DFT results

formula & space group & system & theory & remark & result \\
\hline
scission of surface-bound CCHCHC(C)CCHO into surface-bound CCHCHC(C)C and HCO on Ru(0001) & - & - & r2SCAN+rVV10//rev-vdW-DF2 & the same calculation in rev-vdW-DF2 missed its lab check & activation energy from the adsorbed reactant 0.79 eV \\
amino-functionalized (001) facet of monoclinic-phase HfO$_{2}$, carrying 3.8 NH$_{2}$ bridges and 3.8 OH bridges per nm² & - & surface Hf atom (bonded to 5 O and N, and to O of the adsorbate; 1.2 Å below the adsorbate-free surface's top heavy atom) beside reacted acetic acid (split into C2H3O2 (on Hf) and H (on N)), coverage 0.95 per nm² & r2SCAN+rVV10 & the surface is metastable, as it has a lower form; other products may be lower & minimum Hf–O bond length 2.00 Å; Hf-O bond length (max) 2.25 Å; length of the Hf–N bond 2.37 Å; bond length between surface Hf and adsorbate O 2.24 Å \\
bixbyite In$_{2}$O$_{3}$ & Ia$\bar{3}$ & defect pair of the H interstitial and a Zn atom occupying an In lattice site, charge +1, spin 1/2, on the In site with 6 O at a mean 2.19 Å, about C1 symmetry, nucleus: Zn with 4 O at 1.97 to 2.12 Å, part of the defect, 2.61 Å from the atom with the most spin & HSE06 hybrid DFT & the isotropic part lacks core polarization & ⁶⁷Zn principal hyperfine coupling constant (smallest in magnitude) -17.6 MHz; intermediate-magnitude principal value of the ⁶⁷Zn hyperfine tensor -21.3 MHz; largest-magnitude principal value of the ⁶⁷Zn hyperfine tensor -22.2 MHz \\
gas-phase dissociation TaCl5(NCMe)⁺ → TaCl5⁺ + MeCN & - & NCMe: acetonitrile & ωB97M-V//ωB97X-D3(BJ) & not checked against measurements & fragmentation energy at 0 K 1.76 eV \\
gaseous TaF5 & - & name: tantalum pentafluoride & ωB97M-V without VV10//ωB97X-D3(BJ) & - & net dipole moment 0.00 D \\
gaseous TMDSO & - & name: 1,1,3,3-tetramethyldisiloxane & ωB97X-D3(BJ) & - & minimum Hirshfeld charge on a single CH$_{3}$ group -0.08 e; most positive Hirshfeld fragment charge of any CH$_{3}$ unit -0.07 e; minimum Hirshfeld charge on a single SiH group 0.33 e; most positive Hirshfeld fragment charge of any SiH unit 0.34 e; Hirshfeld atomic charge of O -0.36 e \\
reaction cyclo[CH2CH2CH2CHCHCH]* → chd* + H* on Si-terminated tetragonal WSi2(112) & - & chd: 1,3-cyclohexadiene & harmonic transition-state theory on RPBE//rev-vdW-DF2 & the barrier may be too low, as DFT didn't follow the whole path & lg(k$_{fwd}$/s⁻¹) at 200 °C 4.6; lg(k$_{fwd}$/s⁻¹) at 300 °C 5.9; lg(k$_{fwd}$/s⁻¹) at 400 °C 6.9; log10 of the reverse reaction rate per site in s⁻¹ at unit coverages and 300 °C 3.6 \\
bare Cu(111) surface & - & reaction Hf(NMe2)4 → C8H23HfN4* + H* (by C-H scission; Hf(NMe2)4 = tetrakis(dimethylamido)hafnium) at a full inhibitor layer of pyrrole (bound by pyrrole → C4H4N* + ½ H2; 4.0 per nm²), 1.48 nm² cell & rev-vdW-DF2//r2SCAN+rVV10 & not checked against measurements; the inhibitors move aside, over an unknown barrier & ΔE‡ relative to the separated reactants 0.22 eV; reaction barrier from the adsorbed state 0.97 eV; energy of the adsorbed products relative to the separated reactants -0.18 eV \\
wz-AlN:B (25 at.% of cations) with B in unbroken [0001] columns & - & stress-free, Al36B12N48 cell, single domain & DFT-LDA & not checked against measurements & stress-form piezoelectric constant (e33) 1.54 C/m²; stress-form piezoelectric constant (e31) -0.59 C/m²; stress-form piezoelectric constant (e15) -0.23 C/m²; clamped-film piezoelectric coefficient e$_{31}$,f -1.12 C/m² \\
gas-phase ion-pair formation e⁻ + CH2NMe2 → CH3N(CH)CH3⁺ + H⁻ + e⁻ & - & parent molecule: dimethylaminomethyl radical & B2GP-PLYP-D3(BJ)//ωB97X-D3(BJ) & not checked against measurements & thermochemical reaction threshold ΔE(0 K) 9.87 eV \\
fcc Ir(111)/rocksalt TiN(001)/fcc Ir(111) heterostructure with a TiN thickness of 2 atomic planes & - & listed from the bottom up, matched at 16:11:16 surface cells, strained by up to 2.4%, each crystal's close-packed rows turned from the last one's by 4° then 4°, the two leads twinned & LAK + Landauer transport & the same calculation in r2SCAN missed its lab check on sharp joins of pure metals; an idealized interface & Sharvin-corrected specific resistance 2.63 fΩ m²; mean reflection coefficient for electrons 83.1 %; ballistic Landauer conductance per unit area 0.3162 ×10¹⁵ S/m² \\
aqueous [Ti(OH)4(H2O)2] & - & distorted octahedral, singlet & B3LYP-D4/C-PCM with no outer waters & - & shortest bond distance r(Ti–OH) 1.843 Å; largest Ti–O(hydroxido) bond distance 1.900 Å; shortest Ti–OH2 bond length 2.320 Å; longest Ti–O(aqua) distance 2.424 Å \\
alpha-quartz SiO$_{2}$ & - & defect pair of a S atom occupying an O lattice site and a B atom occupying a Si lattice site, charge -1, C1 symmetry & RPBE at r2SCAN's lattice & - & average distance between the defect B atom and 3 neighboring O atoms 1.456 Å \\
amorphous Al$_{2}$O$_{3}$ with 7.2 OH per 100 Å² of surface & - & reaction [C2H3O2]* + WF6 → F* + [C2H3O2]WF5* at a full inhibitor layer of acetic acid (bound by AcOH + OH* → C2H3O2* + H2O; 5.4 per nm²), 1.11 nm² cell & ωB97M-V//r2SCAN+rVV10 & not checked against measurements; one patch of a glass that a learned potential made; other bonds change too; the reference layer relaxed to a lower form; the slab has a lower form & energy of the adsorbed products relative to the separated reactants 0.10 eV \\
melt-quenched amorphous InGaZnO$_{4}$ (quench rate 3 K/ps) & - & O atom (neighbours Ga at 1.87 Å (which has 4 O), Zn at 1.98 Å (4 O), In at 2.14 Å (5 O), Ga at 2.20 Å (5 O); 2.88 Å from the defect) at an O vacancy holding one H (charge 0; as H on metal; the missing O was bonded to 3 In; nearest metals In at 2.1 Å, In at 2.1 Å, In at 2.2 Å, Zn at 2.9 Å and Ga at 3.5 Å) & r2SCAN meta-GGA & a learned potential made the glass; it may ionize in a larger cell; this form is never the stable one in HSE06 & s-projected atomic spin population (PAW sphere) 0.004 electrons; p component of the local spin magnetization in the PAW sphere 0.028 electrons \\
elementary step WBr$_{2}$* + H* → WBr* + HBr* on W(110) & - & - & RPBE//rev-vdW-DF2 & probably too high; only an estimate, as no saddle converged & barrier height from the separately adsorbed reactants 2.35 eV \\